Compound & System & Method & Remark & A$_{iso}$(⁶⁹Ga) [MHz] & ⁶⁹Ga anisotropic hyperfine parameter b (A∥ = a + 2b) [MHz] \\
\hline
α-GaN & Si$_{Ga}$–Li$_{Ga}$, charge +1, spin 1, about C1 symmetry, nucleus: Ga with 4 N at 1.93 to 1.98 Å, 1.94 Å from the atom with the most spin & DD-PBE0 on HSE06 geometries & the isotropic part lacks core polarization & -55.5 & 1.16 \\
beta-Ga$_2$O$_3$ & Fe$_{Ga}$–F$_{O}$, charge 0, spin 2, on the O site with 3 Ga at a mean 1.91 Å and the Ga site with 6 O at a mean 2.00 Å, about C1 symmetry, nucleus: Ga with 4 O at 1.82 to 1.87 Å, 3.3 Å from the atom with the most spin & HSE06 hybrid DFT & the isotropic part lacks core polarization & 7.59 & 0.61 \\